Computed values

At the r²SCAN level, the (211) face of tetragonal ZnReSiO2N2 [P-4m2] (remark: may be polar) shows a γ_surf of 1.61 J m-2.

According to r2SCAN+rVV10, the (0001) face of trigonal BSCl [P321] has a γ_surf of 0.11 J m-2.

At the r²SCAN level, orthorhombic TiW2B4 [Immm] shows an average volume per atom of 9.5 Å^3/atom.

At the DFT-LDA level, orthorhombic MoGeSi [Pnma] shows a total magnetic moment per atom of 0.00 μB per atom.

At the r²SCAN level, monoclinic Hf5TaPt6In4Sb2 [C2] shows a compression modulus of 151 GPa.

According to RPBE against the same mixture relaxed again, Al3O4(OH) [Cc] (compare: mixture) has a RPBE formation energy with respect to the mixture of competing phases of 34 meV/atom.

According to r2SCAN+rVV10, tetragonal Bi2OSe2 [P4/nmm] has a D_calc of 8.22 g/cm³, a decomposition energy (negative if stable) of 31 meV/atom and a cohesive energy of 3.39 eV/atom.

At the HSE level, SrLaAlVO6 [I-4] shows a heat of formation of -3.15 eV/atom.

At the r²SCAN level, the (20-21) face of trigonal Ba2PdPt [P-3m1] shows a γ_surf of 0.67 J m-2.

According to r²SCAN, monoclinic Os4ZnAl6Si [P2] has a shear modulus of 122 GPa and a Young's modulus of 308 GPa.

According to r²SCAN, v_B (q = 0) in rhombohedral boron suboxide [R-3m] has a change in total cell magnetization due to one vacancy of 1 Bohr magnetons.

At the r²SCAN level, AgBiF4 [I41/amd] shows an average volume per atom of 15.2 Å^3/atom.

According to r²SCAN, triclinic MgSn2F9 [P-1] has a shear modulus of 19 GPa and a Young's modulus of 43 GPa.

At the r²SCAN level, monoclinic Ta8SeS [C2/m] shows a D_calc of 14.27 g/cm³, a decomposition energy (negative if stable) of 102 meV/atom, a cohesive energy of 7.20 eV/atom and a density of states at the Fermi energy of 0.69 per eV per atom.

According to r²SCAN, the (11-20) face of hexagonal ReOs3Ir3 [P63/m] has a γ_surf of 3.64 J m-2.

At the r2SCAN+rVV10 level, the (110) surface of VTc2Sb [Fm-3m] shows a γ_surf of 2.30 J m-2.

According to r²SCAN, the (201) face of monoclinic Ti2V2C3 [C2/m] has a work function φ of 3.68 eV.

According to an estimate of Ce³⁺'s light (r2SCAN+U ΔSCF and a learned potential's force constants), tetragonal lithium strontium orthosilicate [I-42m] has an estimated Stokes shift for trivalent cerium of 0.17 eV and an estimated bandwidth of each component of the Ce³⁺ emission doublet at room temperature of 173 meV.

According to r²SCAN, monoclinic Mg2Si2As3P [C2] has an average volume per atom of 22.7 Å^3/atom.

At the r²SCAN level, orthorhombic Tl2TiNb12O33 [Cmmm] shows an average volume per atom of 14.9 Å^3/atom.

At the r²SCAN level, orthorhombic TiSn2O6 [Pbcn] shows a total magnetic moment per atom of 0.00 μB per atom.

At the r²SCAN level, monoclinic SrSi4O9 [P21] shows a heat of formation of -3.08 eV/atom.

According to r²SCAN, trigonal Sc2HfN [P3m1] (remark: the magnetic order is undecided) has a total magnetic moment per atom of 0.12 μB per atom.

At the r2SCAN+U level, triclinic SnV9O25 [P-1] (remark: the magnetic order is undecided) shows a max. atomic moment of 0.82 Bohr magnetons, a spontaneous magnetization of 0.03 T and an energy gain of the FM state over the most stable alternative spin configuration of 0.0 meV per magnetic atom.